Calculations on a Ga atom (bonded to 5 O at 1.84 to 2.05 Å) in amorphous In-Ga oxide (In:Ga = 1:5) (defect-free, quenched sample 3) with LAK on r2SCAN geometries (remark: such values missed their lab check; a learned potential made the glass) yield a ⁷¹Ga QCC (C_Q) of -19.7 MHz.
Calculations on a Ga atom (bonded to 4 O; 3.75 Å from the defect) at an O vacancy holding two H (charge 0; as two H on metals; the missing O was bonded to 3 Ga; nearest metals Ga at 1.8 Å, Ga at 2.1 Å, Ga at 2.2 Å, Ga at 3.1 Å and Zn at 3.4 Å) in Ga-Zn-O in the amorphous phase (Ga:Zn at. ratio 5:1) with LAK on r2SCAN geometries (remark: such values missed their lab check; a learned potential made the glass) yield a ⁷¹Ga QCC (C_Q) of -16.3 MHz.
With DFT-r2SCAN, we obtain for a Ga atom (bonded to 4 O; 3.97 Å from the defect) at interstitial H (charge -1; as H on metal; nearest metals Ga at 1.5 Å, In at 2.0 Å, In at 2.8 Å, Ga at 3.1 Å and In at 3.5 Å) in In-Ga-O in the amorphous phase (In:Ga at. ratio 1:1) (remark: such values missed their lab check; a learned potential made the glass; usually not the lowest form at this charge) a ⁷¹Ga QCC (C_Q) of 25.7 MHz and an electric field gradient asymmetry parameter of 0.31.
Calculations on a Ga atom (bonded to 4 O at 1.81 to 1.94 Å) in Ga-Zn-O in the amorphous phase (Ga:Zn at. ratio 2:1) (defect-free, quenched sample 3) with LAK on r2SCAN geometries (remark: such values missed their lab check; a learned potential made the glass) yield a ⁷¹Ga QCC (C_Q) of 16.0 MHz.
With DFT-r2SCAN, we obtain for a Ga atom (bonded to 4 O; 3.40 Å from the defect) at an O vacancy holding one H (charge +1; as H on metal; the missing O was bonded to 3 Ga; nearest metals Ga at 1.9 Å, Ga at 2.2 Å, Ga at 2.6 Å, Ga at 2.7 Å and Ga at 2.9 Å) in amorphous Ga2O3 (a-Ga2O3) (remark: such values missed their lab check; a learned potential made the glass) a ⁷¹Ga QCC (C_Q) of 18.0 MHz and an electric field gradient asymmetry parameter of 0.70.
Calculations on a Ga atom (bonded to 5 O at 1.87 to 2.06 Å) in amorphous In-Ga-Zn oxide (In:Ga:Zn = 1:4:1) (defect-free, quenched sample 6) with LAK on r2SCAN geometries (remark: such values missed their lab check; a learned potential made the glass) yield a ⁷¹Ga QCC (C_Q) of -11.7 MHz.
Calculations on a Ga atom (bonded to 4 O; 3.72 Å from the defect) at interstitial H (charge +1; as a hydroxyl; nearest metals Ga at 2.5 Å, Ga at 2.7 Å, Ga at 2.7 Å, In at 2.7 Å and Ga at 3.3 Å) in In-Ga-O in the amorphous phase (In:Ga at. ratio 1:2) with LAK on r2SCAN geometries (remark: such values missed their lab check; a learned potential made the glass) yield a ⁷¹Ga QCC (C_Q) of -19.2 MHz.
Calculations on a Ga atom (bonded to 4 O at 1.81 to 1.89 Å) in amorphous In-Ga-Zn oxide (In:Ga:Zn = 2:1:3) (defect-free, quenched sample 4) with LAK on r2SCAN geometries (remark: such values missed their lab check; a learned potential made the glass) yield a ⁷¹Ga QCC (C_Q) of 15.3 MHz.
Calculations on a Ga atom (bonded to 5 O at 1.84 to 2.09 Å) in In-Ga-O in the amorphous phase (In:Ga at. ratio 2:1) (defect-free, quenched sample 5) with LAK on r2SCAN geometries (remark: such values missed their lab check; a learned potential made the glass) yield a ⁷¹Ga QCC (C_Q) of -23.8 MHz.
With HSE06 on r2SCAN geometries, we obtain for a Ga atom (bonded to 4 O; 3.31 Å from the defect) at interstitial H (charge -1; as H on metal; nearest metals Zn at 1.7 Å, Zn at 1.7 Å, Zn at 2.8 Å, Zn at 3.1 Å and Ga at 3.2 Å) in Ga-Zn-O in the amorphous phase (Ga:Zn at. ratio 1:1) (remark: such values missed their lab check; a learned potential made the glass; usually not the lowest form at this charge) a ⁷¹Ga QCC (C_Q) of -4.6 MHz.
Calculations on a Ga atom (bonded to 4 O; 3.88 Å from the defect) at interstitial H (charge -1; as a hydroxyl; nearest metals Ga at 2.3 Å, Ga at 2.5 Å, Ga at 2.5 Å, Zn at 3.0 Å and Zn at 3.5 Å) in amorphous Ga-Zn oxide (Ga:Zn = 1:2) with DFT-r2SCAN (remark: such values missed their lab check; a learned potential made the glass; metals trap two of the electrons, and in HSE06 such forms are almost never as stable as charge +1) yield a ⁷¹Ga QCC (C_Q) of 14.7 MHz and an electric field gradient asymmetry parameter of 0.52.
Calculations on a Ga atom (bonded to 5 O; 3.25 Å from the defect) at an O vacancy with one H 2.1 Å away (charge -1; as H on metal; the missing O was bonded to 1 In and 2 Ga; the metals nearest to the vacant site are Ga at 1.6 Å, Ga at 1.6 Å, In at 2.3 Å, Ga at 3.5 Å and Ga at 3.8 Å) in In-Ga-Zn oxide (amorphous, 2:3:1 metal atomic ratio) with DFT-r2SCAN (remark: such values missed their lab check; a learned potential made the glass; metals trap two of the electrons, and in HSE06 such forms are almost never as stable as charge +1) yield a ⁷¹Ga QCC (C_Q) of 15.1 MHz and an electric field gradient asymmetry parameter of 0.25.